Calculated properties

Thiophene adsorbed on amorphous SiO2 surface bearing 4.1 OH groups per nm² (1.45 nm² cell) was studied in transition-state theory on optB88-vdW//r2SCAN+rVV10 (remark: not checked against measurements; one patch of a glass that a learned potential made; the reference surface relaxed to a lower form; the slab has a lower form), where its Arrhenius activation energy for molecular desorption (250 °C) equals 0.72 eV, its log10(k_des/s⁻¹) for molecular desorption at 150 °C equals 7.2, its log10(k_des/s⁻¹) for molecular desorption at 250 °C equals 8.9, its log10(k_des/s⁻¹) for molecular desorption at 350 °C equals 10.0 and its log10(k_des/s⁻¹) for molecular desorption at 450 °C equals 10.8.

RuO4 adsorbed on a full inhibitor layer of 2,2,6,6-tetramethyl-3,5-heptanedione (enol) (bound by Hthd + NH2* → C11H19O2* + NH3; 1.7 per nm²) on a-Si3N4 surface bearing 4.3 NH2 groups and 4.3 NH groups per nm² (1.16 nm² cell) was studied in transition-state theory on r2SCAN+rVV10 (remark: not checked against measurements; its electronic state is in doubt; one patch of a glass that a learned potential made; the slab has a lower form; with estimated vibrations), where its Arrhenius activation energy for molecular desorption (250 °C) equals 0.43 eV, its log10 of the frequency factor for molecular desorption in s⁻¹ at 250 °C equals 15.4, its log10(k_des/s⁻¹) for molecular desorption at 150 °C equals 10.2, its log10(k_des/s⁻¹) for molecular desorption at 250 °C equals 11.2 and its log10(k_des/s⁻¹) for molecular desorption at 350 °C equals 11.9.

Within transition-state theory on rev-vdW-DF2//r2SCAN+rVV10, tetrakis(dimethylamido)hafnium adsorbed on a full inhibitor layer of trimethoxy(propyl)silane (bound by Si(nPr)(OMe)3 + H* → SiC5H13O2* + CH4O; 1.8 per nm²), less one molecule per cell, on TiN(111), with a full layer of O in the places of the next N, and H on one O in three (1.62 nm² cell) (remark: not checked against measurements; with estimated vibrations) is found to have an Arrhenius activation energy for molecular desorption (250 °C) of 0.79 eV, a log10(k_des/s⁻¹) for molecular desorption at 150 °C of 9.7, a log10(k_des/s⁻¹) for molecular desorption at 250 °C of 11.5 and a log10(k_des/s⁻¹) for molecular desorption at 350 °C of 12.7.

Within transition-state theory on rev-vdW-DF2//r2SCAN+rVV10, (cyclopentadienyl)trimethoxohafnium adsorbed on clean (110) facet of W (1.13 nm² cell) (remark: this method missed its lab check on desorption) is found to have an Arrhenius activation energy for molecular desorption (250 °C) of 3.22 eV, a log10(k_des/s⁻¹) for molecular desorption at 150 °C of -15.2, a log10(k_des/s⁻¹) for molecular desorption at 250 °C of -7.9, a log10(k_des/s⁻¹) for molecular desorption at 350 °C of -2.9 and a log10(k_des/s⁻¹) for molecular desorption at 450 °C of 0.7.

Within transition-state theory on ωB97M-V//r2SCAN+rVV10, tetrakis(tert-butoxo)hafnium adsorbed on a full inhibitor layer of bis(dimethylamino)dimethylsilane (bound by SiMe2(NMe2)2 + H* → SiC4H12N* + C2H7N; 1.7 per nm²), less one molecule per cell, on amorphous HfO2 with 6.7 OH per nm² (1.19 nm² cell) (remark: not checked against measurements; crowded by its periodic images; one patch of a glass that a learned potential made; with estimated vibrations) is found to have an Arrhenius activation energy for molecular desorption (250 °C) of 1.52 eV, a log10(k_des/s⁻¹) for molecular desorption at 150 °C of 2.8, a log10(k_des/s⁻¹) for molecular desorption at 250 °C of 6.2 and a log10(k_des/s⁻¹) for molecular desorption at 350 °C of 8.6.

Tetrakis(dimethylamido)hafnium adsorbed on a full inhibitor layer of aniline (bound by aniline → C6H6N* + ½ H2; 1.9 per nm²) on bare Ru(0001) (1.57 nm² cell) was studied in transition-state theory on r2SCAN+rVV10 (remark: not checked against measurements; with estimated vibrations), where its Arrhenius activation energy for molecular desorption (250 °C) equals 1.23 eV, its log10 of the frequency factor for molecular desorption in s⁻¹ at 250 °C equals 23.6, its log10(k_des/s⁻¹) for molecular desorption at 150 °C equals 8.9 and its log10(k_des/s⁻¹) for molecular desorption at 250 °C equals 11.7.

Mo(CO)6 adsorbed on a full inhibitor layer of isopropanol (bound by iPrOH + OH* → C3H7O* + H2O; 3.6 per nm²), less one molecule per cell, on amorphous Al2O3 surface bearing 7.2 OH groups per nm² (1.11 nm² cell) was studied in transition-state theory on ωB97M-V//r2SCAN+rVV10 (remark: not checked against measurements; one patch of a glass that a learned potential made; the slab has a lower form; with estimated vibrations), where its Arrhenius activation energy for molecular desorption (250 °C) equals 0.66 eV, its log10(k_des/s⁻¹) for molecular desorption at 150 °C equals 8.5, its log10(k_des/s⁻¹) for molecular desorption at 250 °C equals 10.1 and its log10(k_des/s⁻¹) for molecular desorption at 350 °C equals 11.1.

Methylsilane adsorbed on bare Ge(100), with buckled dimers (p(2×2)) (1.28 nm² cell) was studied in transition-state theory on HSE06-D3(BJ)//r2SCAN+rVV10 (remark: not checked against measurements), where its Arrhenius activation energy for molecular desorption (250 °C) equals 0.55 eV, its log10(k_des/s⁻¹) for molecular desorption at 150 °C equals 8.9, its log10(k_des/s⁻¹) for molecular desorption at 250 °C equals 10.2, its log10(k_des/s⁻¹) for molecular desorption at 350 °C equals 11.0 and its log10(k_des/s⁻¹) for molecular desorption at 450 °C equals 11.6.